ternary skutterudite Ge3Ir2S3 (R-3) was studied in hybrid DFT (HSE06), where its calculated E_g (direct) equals 1.87 eV. Within hybrid DFT (HSE06), triclinic silver titanium fluoride (AgTiF6) (P-1) (remark: relaxed again to a b axis 12% longer than its try's) is found to have a Heyd–Scuseria–Ernzerhof (HSE06) bulk modulus B of 11 GPa, a modulus of rigidity from HSE06 of 13 GPa and an E (HSE06) of 27 GPa. Within r²SCAN+rVV10, cubic indium bismuth phosphide (In4Bi3P) (P-43m) is found to have a shear modulus G of 18 GPa and an E of 46 GPa. The (110) surface of In2SnTe (I-42d) was studied in r²SCAN+rVV10, where its IP equals 4.67 eV. Within DFT (r2SCAN), orthorhombic titanium indium carbide (Ti4In2C) (Pnnm) is found to have a maximum local moment m_max of 0.45 Bohr magnetons, a volume magnetization μ_0M of 0.00 T, an absolute DOS spin polarization at E_F of 0.00 % and an energy of the lowest non-ferromagnetic order relative to the ferromagnetic state of -10 meV per magnetic atom. Within hybrid DFT (HSE06), tetragonal potassium tetrafluoroaurate (KAuF4) (I4/mcm) is found to have a calculated band gap E_g of 4.60 eV. orthorhombic zinc chromium nitride (Zn2CrN3) (Cmc21) was studied in DFT (r2SCAN), where its crystal density equals 5.50 g/cc, its energy relative to competing phases equals 42 meV/atom, its energy of cohesion equals 3.75 eV/atom and its total density of states (TDOS) at E_F equals 0.16 per eV per atom. tetragonal titanium vanadium nitride (TiV2N) (P4/nmm) was studied in DFT (r2SCAN), where its formation enthalpy equals -1.01 eV/atom.